First-principles data

[scalar-relativistic ωB97M-V] Cl–Ba pair (neutral atoms, isolated), lowest electronic state found, relative to the separate atoms (remark: not checked against measurements): interaction energy at a separation of 1.2 Å = 83.84 eV, interaction energy at a separation of 1.3 Å = 57.02 eV, interaction energy at a separation of 1.4 Å = 38.76 eV, interaction energy at a separation of 1.5 Å = 25.90 eV, interaction energy at a separation of 1.6 Å = 16.89 eV, interaction energy at a separation of 1.8 Å = 5.872 eV
[scalar-relativistic CCSD(T)] an isolated pair of neutral Zr and Pb atoms, lowest electronic state found, relative to the separate atoms (remark: not checked against measurements; lacks spin-orbit coupling, which matters here): interaction energy at a separation of 2 Å = 4.140 eV, interaction energy at a separation of 2.2 Å = 0.316 eV, interaction energy at a separation of 2.4 Å = -1.060 eV
[scalar-relativistic ωB97M-V] Na–Au pair (neutral atoms, isolated), lowest electronic state found, relative to the separate atoms (remark: not checked against measurements): interaction energy at a separation of 2 Å = -0.597 eV, interaction energy at a separation of 2.2 Å = -1.701 eV
[scalar-relativistic PBE0] Ag–Os pair (neutral atoms, isolated), lowest electronic state found, relative to the separate atoms (remark: not checked against measurements; lacks spin-orbit coupling, which matters here): interaction energy at a separation of 1.1 Å = 161.6 eV, interaction energy at a separation of 1.2 Å = 102.8 eV, interaction energy at a separation of 1.3 Å = 65.96 eV, interaction energy at a separation of 1.4 Å = 42.44 eV, interaction energy at a separation of 1.5 Å = 27.38 eV, interaction energy at a separation of 1.6 Å = 17.74 eV
[scalar-relativistic PBE0] an isolated pair of neutral Li and Fe atoms, lowest electronic state found, relative to the separate atoms (remark: not checked against measurements): interaction energy at a separation of 0.7 Å = 62.25 eV, interaction energy at a separation of 0.8 Å = 36.92 eV, interaction energy at a separation of 0.9 Å = 22.26 eV, interaction energy at a separation of 1 Å = 14.00 eV, interaction energy at a separation of 1.1 Å = 8.881 eV, interaction energy at a separation of 1.2 Å = 5.800 eV
[scalar-relativistic ωB97M-V] N–V pair (neutral atoms, isolated), lowest electronic state found, relative to the separate atoms (remark: not checked against measurements): interaction energy at a separation of 1.4 Å = -3.899 eV
[scalar-relativistic MP2] Al–Te pair (neutral atoms, isolated), lowest electronic state found, relative to the separate atoms (remark: not checked against measurements): interaction energy at a separation of 2 Å = -1.811 eV, interaction energy at a separation of 2.2 Å = -3.045 eV
[scalar-relativistic CCSD(T)] Ca–Cu pair (neutral atoms, isolated), lowest electronic state found, relative to the separate atoms (remark: not checked against measurements): interaction energy at a separation of 2 Å = 0.430 eV, interaction energy at a separation of 2.2 Å = -0.496 eV
[scalar-relativistic PBE0] Mo–Lu pair (neutral atoms, isolated), lowest electronic state found, relative to the separate atoms (remark: not checked against measurements): interaction energy at a separation of 0.35 Å = 9995.9 eV, interaction energy at a separation of 0.4 Å = 6843.1 eV, interaction energy at a separation of 0.45 Å = 4800.2 eV, interaction energy at a separation of 0.5 Å = 3380.3 eV, interaction energy at a separation of 0.6 Å = 1760.5 eV, interaction energy at a separation of 0.7 Å = 993.7 eV
[scalar-relativistic PBE0] Ne–Ir pair (neutral atoms, isolated), lowest electronic state found, relative to the separate atoms (remark: not checked against measurements; lacks spin-orbit coupling, which matters here): interaction energy at a separation of 2.6 Å = 0.145 eV, interaction energy at a separation of 2.8 Å = 0.068 eV
[scalar-relativistic PBE0] an isolated pair of neutral He and Na atoms, lowest electronic state found, relative to the separate atoms (remark: not checked against measurements): interaction energy at a separation of 1.2 Å = 4.340 eV, interaction energy at a separation of 1.3 Å = 2.861 eV, interaction energy at a separation of 1.4 Å = 1.917 eV, interaction energy at a separation of 1.5 Å = 1.315 eV, interaction energy at a separation of 1.6 Å = 0.928 eV, interaction energy at a separation of 1.8 Å = 0.512 eV
[scalar-relativistic MP2] Ti–W pair (neutral atoms, isolated), lowest electronic state found, relative to the separate atoms (remark: not checked against measurements; lacks spin-orbit coupling, which matters here; far from CCSD(T), as second order isn't enough): interaction energy at a separation of 1.2 Å = 38.70 eV, interaction energy at a separation of 1.3 Å = 19.55 eV, interaction energy at a separation of 1.4 Å = 7.828 eV, interaction energy at a separation of 1.5 Å = 0.929 eV
[scalar-relativistic CCSD(T)] an isolated pair of neutral Au and Bi atoms, lowest electronic state found, relative to the separate atoms (remark: not checked against measurements; lacks spin-orbit coupling, which matters here): interaction energy at a separation of 1.2 Å = 173.7 eV, interaction energy at a separation of 1.3 Å = 113.3 eV, interaction energy at a separation of 1.4 Å = 73.07 eV, interaction energy at a separation of 1.5 Å = 46.52 eV, interaction energy at a separation of 1.6 Å = 29.20 eV, interaction energy at a separation of 1.8 Å = 10.45 eV
[scalar-relativistic Hartree-Fock] an isolated pair of neutral Cl and Ag atoms, lowest electronic state found, relative to the separate atoms (remark: not checked against measurements): interaction energy at a separation of 0.6 Å = 845.5 eV, interaction energy at a separation of 0.7 Å = 511.9 eV, interaction energy at a separation of 0.8 Å = 303.2 eV, interaction energy at a separation of 0.9 Å = 182.6 eV, interaction energy at a separation of 1 Å = 113.6 eV, interaction energy at a separation of 1.1 Å = 72.91 eV
[scalar-relativistic MP2] Li–Au pair (neutral atoms, isolated), lowest electronic state found, relative to the separate atoms (remark: not checked against measurements): interaction energy at a separation of 0.4 Å = 743.6 eV, interaction energy at a separation of 0.45 Å = 532.9 eV, interaction energy at a separation of 0.5 Å = 389.8 eV, interaction energy at a separation of 0.6 Å = 220.5 eV, interaction energy at a separation of 0.7 Å = 131.8 eV, interaction energy at a separation of 0.8 Å = 81.13 eV
[scalar-relativistic ωB97M-V] K–Te pair (neutral atoms, isolated), lowest electronic state found, relative to the separate atoms (remark: not checked against measurements): interaction energy at a separation of 0.6 Å = 1018.5 eV, interaction energy at a separation of 0.7 Å = 608.0 eV, interaction energy at a separation of 0.8 Å = 385.9 eV, interaction energy at a separation of 0.9 Å = 257.4 eV, interaction energy at a separation of 1 Å = 176.5 eV, interaction energy at a separation of 1.1 Å = 122.4 eV
[scalar-relativistic PBE0] O–Ar pair (neutral atoms, isolated), lowest electronic state found, relative to the separate atoms (remark: not checked against measurements): interaction energy at a separation of 0.8 Å = 73.49 eV, interaction energy at a separation of 0.9 Å = 41.16 eV, interaction energy at a separation of 1 Å = 23.14 eV, interaction energy at a separation of 1.1 Å = 13.12 eV, interaction energy at a separation of 1.2 Å = 7.602 eV, interaction energy at a separation of 1.3 Å = 4.609 eV
[scalar-relativistic LDA] Cr–Xe pair (neutral atoms, isolated), lowest electronic state found, relative to the separate atoms (remark: not checked against measurements): interaction energy at a separation of 0.7 Å = 645.3 eV, interaction energy at a separation of 0.8 Å = 404.3 eV, interaction energy at a separation of 0.9 Å = 263.4 eV, interaction energy at a separation of 1 Å = 173.0 eV, interaction energy at a separation of 1.1 Å = 113.0 eV, interaction energy at a separation of 1.2 Å = 76.06 eV
[scalar-relativistic r2SCAN] Ne–I pair (neutral atoms, isolated), lowest electronic state found, relative to the separate atoms (remark: not checked against measurements): interaction energy at a separation of 1.1 Å = 57.74 eV, interaction energy at a separation of 1.2 Å = 37.43 eV, interaction energy at a separation of 1.3 Å = 24.93 eV, interaction energy at a separation of 1.4 Å = 17.04 eV, interaction energy at a separation of 1.5 Å = 11.90 eV, interaction energy at a separation of 1.6 Å = 8.415 eV
[scalar-relativistic CCSD(T)] Cl–Au pair (neutral atoms, isolated), lowest electronic state found, relative to the separate atoms (remark: not checked against measurements): interaction energy at a separation of 0.45 Å = 2587.4 eV, interaction energy at a separation of 0.5 Å = 1874.3 eV, interaction energy at a separation of 0.6 Å = 1051.7 eV, interaction energy at a separation of 0.8 Å = 374.2 eV, interaction energy at a separation of 0.9 Å = 225.8 eV, interaction energy at a separation of 1 Å = 138.8 eV
[scalar-relativistic MP2] Zr–Cd pair (neutral atoms, isolated), lowest electronic state found, relative to the separate atoms (remark: not checked against measurements): interaction energy at a separation of 2.8 Å = -0.044 eV
[scalar-relativistic Hartree-Fock] Tc–Sb pair (neutral atoms, isolated), lowest electronic state found, relative to the separate atoms (remark: not checked against measurements): interaction energy at a separation of 0.35 Å = 8549.6 eV, interaction energy at a separation of 0.4 Å = 5878.7 eV, interaction energy at a separation of 0.45 Å = 4230.3 eV, interaction energy at a separation of 0.5 Å = 3145.1 eV, interaction energy at a separation of 0.6 Å = 1810.9 eV, interaction energy at a separation of 0.7 Å = 1044.6 eV
[scalar-relativistic LDA] I–Ta pair (neutral atoms, isolated), lowest electronic state found, relative to the separate atoms (remark: not checked against measurements): interaction energy at a separation of 0.4 Å = 8349.2 eV, interaction energy at a separation of 0.45 Å = 5759.3 eV, interaction energy at a separation of 0.5 Å = 4105.9 eV, interaction energy at a separation of 0.6 Å = 2239.8 eV, interaction energy at a separation of 0.7 Å = 1277.3 eV, interaction energy at a separation of 0.8 Å = 753.7 eV
[scalar-relativistic ωB97M-V] Al–Hf pair (neutral atoms, isolated), lowest electronic state found, relative to the separate atoms (remark: not checked against measurements): interaction energy at a separation of 0.25 Å = 8876.1 eV, interaction energy at a separation of 0.3 Å = 5622.7 eV, interaction energy at a separation of 0.35 Å = 3739.9 eV, interaction energy at a separation of 0.4 Å = 2595.3 eV, interaction energy at a separation of 0.45 Å = 1854.0 eV, interaction energy at a separation of 0.5 Å = 1345.2 eV
[scalar-relativistic Hartree-Fock] an isolated pair of neutral O and Zr atoms, lowest electronic state found, relative to the separate atoms (remark: not checked against measurements): interaction energy at a separation of 0.45 Å = 902.1 eV, interaction energy at a separation of 0.5 Å = 672.8 eV, interaction energy at a separation of 0.6 Å = 387.6 eV, interaction energy at a separation of 0.7 Å = 221.8 eV, interaction energy at a separation of 0.8 Å = 125.2 eV, interaction energy at a separation of 0.9 Å = 69.95 eV
[scalar-relativistic MP2] Mg–Ag pair (neutral atoms, isolated), lowest electronic state found, relative to the separate atoms (remark: not checked against measurements): interaction energy at a separation of 0.2 Å = 10233.3 eV, interaction energy at a separation of 0.25 Å = 6280.8 eV, interaction energy at a separation of 0.3 Å = 4128.8 eV, interaction energy at a separation of 0.35 Å = 2876.4 eV, interaction energy at a separation of 0.4 Å = 2061.7 eV, interaction energy at a separation of 0.45 Å = 1485.3 eV
[scalar-relativistic Hartree-Fock] an isolated pair of neutral Cl and Ta atoms, lowest electronic state found, relative to the separate atoms (remark: not checked against measurements; lacks spin-orbit coupling, which matters here): interaction energy at a separation of 1.6 Å = 8.493 eV, interaction energy at a separation of 1.8 Å = 1.078 eV, interaction energy at a separation of 2 Å = -2.249 eV
[scalar-relativistic ωB97M-V] Fe–As pair (neutral atoms, isolated), lowest electronic state found, relative to the separate atoms (remark: not checked against measurements): interaction energy at a separation of 0.6 Å = 755.1 eV, interaction energy at a separation of 0.7 Å = 450.2 eV, interaction energy at a separation of 0.8 Å = 272.5 eV, interaction energy at a separation of 0.9 Å = 165.4 eV, interaction energy at a separation of 1 Å = 101.2 eV, interaction energy at a separation of 1.1 Å = 62.58 eV
[scalar-relativistic Hartree-Fock] Lu–Tl pair (neutral atoms, isolated), lowest electronic state found, relative to the separate atoms (remark: not checked against measurements; lacks spin-orbit coupling, which matters here): interaction energy at a separation of 1.2 Å = 135.4 eV, interaction energy at a separation of 1.3 Å = 90.69 eV, interaction energy at a separation of 1.4 Å = 61.69 eV, interaction energy at a separation of 1.5 Å = 42.49 eV, interaction energy at a separation of 1.6 Å = 29.60 eV, interaction energy at a separation of 1.8 Å = 14.30 eV
[scalar-relativistic CCSD(T)] Cl–Cr pair (neutral atoms, isolated), lowest electronic state found, relative to the separate atoms (remark: not checked against measurements; less sure, as one determinant describes the pair poorly): interaction energy at a separation of 2 Å = -3.410 eV
[scalar-relativistic LDA] Ga–Cd pair (neutral atoms, isolated), lowest electronic state found, relative to the separate atoms (remark: not checked against measurements): interaction energy at a separation of 0.7 Å = 684.8 eV, interaction energy at a separation of 0.8 Å = 421.6 eV, interaction energy at a separation of 0.9 Å = 266.4 eV, interaction energy at a separation of 1 Å = 168.3 eV, interaction energy at a separation of 1.1 Å = 105.0 eV, interaction energy at a separation of 1.2 Å = 66.14 eV
[scalar-relativistic ωB97M-V] an isolated pair of neutral Zn and I atoms, lowest electronic state found, relative to the separate atoms (remark: not checked against measurements): interaction energy at a separation of 1.3 Å = 45.08 eV, interaction energy at a separation of 1.4 Å = 29.45 eV, interaction energy at a separation of 1.5 Å = 19.09 eV, interaction energy at a separation of 1.6 Å = 12.12 eV, interaction energy at a separation of 1.8 Å = 4.212 eV, interaction energy at a separation of 2 Å = 0.672 eV